First-principles data

PBEsol on r2SCAN geometries run on amorphous Al2O3 between TiN(001) electrodes with 5.2 more O per nm², model's 39 Ti atoms bonded to six N in the electrode in a stack (remark: atoms' shifts narrowly missed their lab check; one small model of the interface; the stack has a lower, rebuilt form) finished: mean initial-state Ti 2p CLS relative to the average BE in the electrode interior = 0.09 eV, lowest titanium 2p core-level binding-energy shift (initial state) from the average over the interior of the electrode = -0.06 eV, highest Ti 2p binding energy shift without final-state screening, with zero at the mean line in the electrode interior = 0.27 eV
PBEsol on r2SCAN geometries run on m-phase HfO2(010) film between TiN(001) contacts, model's 23 Ti atoms bonded to five N and one O in the electrode in a stack (remark: atoms' shifts narrowly missed their lab check; one small model of the interface; the stack has a lower, rebuilt form) finished: mean initial-state Ti 2p CLS relative to the average BE in the electrode interior = 0.13 eV, lowest titanium 2p core-level binding-energy shift (initial state) from the average over the interior of the electrode = 0.00 eV, highest Ti 2p binding energy shift without final-state screening, with zero at the mean line in the electrode interior = 0.49 eV
PBEsol on r2SCAN geometries run on TiN(111)/o-Hf0.5Zr0.5O2/TiN(111) capacitor, model's 6 Ti atoms bonded to three N, one O and one Zr in the electrode in a stack (remark: atoms' shifts narrowly missed their lab check; one small model of the interface; the stack's own moments are left out) finished: mean initial-state Ti 2p CLS relative to the average BE in the electrode interior = -0.57 eV, lowest titanium 2p core-level binding-energy shift (initial state) from the average over the interior of the electrode = -0.69 eV, highest Ti 2p binding energy shift without final-state screening, with zero at the mean line in the electrode interior = -0.31 eV
PBEsol on r2SCAN geometries run on monoclinic ZrO2(010) between TiN(001) electrodes with 5.5 more O per nm², model's 6 Ti atoms bonded to five N and two O in the electrode in a stack (remark: atoms' shifts narrowly missed their lab check; one small model of the interface) finished: mean initial-state Ti 2p CLS relative to the average BE in the electrode interior = 1.10 eV, lowest titanium 2p core-level binding-energy shift (initial state) from the average over the interior of the electrode = 0.99 eV, highest Ti 2p binding energy shift without final-state screening, with zero at the mean line in the electrode interior = 1.23 eV